{"formula": "pristine m-HfO₂(001)", "case": "ordered monolayer of the alcohol C8H18O (R-OH → RO* + H*, R = octyl, H* on a surface anion), 1-molecule cell, 3.79 molecules/nm²", "xc": "rev-vdW-DF2", "remark": "this kind of calculation missed its lab check", "monolayer thickness (top atom of the uncoated surface to top atom of the molecules, excluding H) [Å]": 7.5}
{"formula": "bare W(110)", "case": "ordered monolayer of the phosphonic acid C12H24F3O3P (R-PO(OH)2 → RPO3H* + ½ H2, R = 12,12,12-trifluorododecyl), 3.54 molecules per nm², 1 per cell", "xc": "rev-vdW-DF2", "remark": "this kind of calculation missed its lab check", "monolayer thickness (top atom of the uncoated surface to top atom of the molecules, excluding H) [Å]": 14.5}
{"formula": "pristine Cu(100)", "case": "ordered monolayer of the phosphonic acid C12H27O3P (R-PO(OH)2 → RPO3* + H2, R = dodecyl), 2-molecule cell, 5.26 molecules/nm²", "xc": "rev-vdW-DF2", "remark": "this kind of calculation missed its lab check", "monolayer thickness (top atom of the uncoated surface to top atom of the molecules, excluding H) [Å]": 16.0}
{"formula": "pristine Ag(111)", "case": "ordered monolayer of the carboxylic acid C5H10O2 (R-COOH → RCOO* + ½ H2, R = butyl), 1-molecule cell, 4.63 molecules/nm²", "xc": "rev-vdW-DF2", "remark": "this kind of calculation missed its lab check", "monolayer thickness (top atom of the uncoated surface to top atom of the molecules, excluding H) [Å]": 6.8}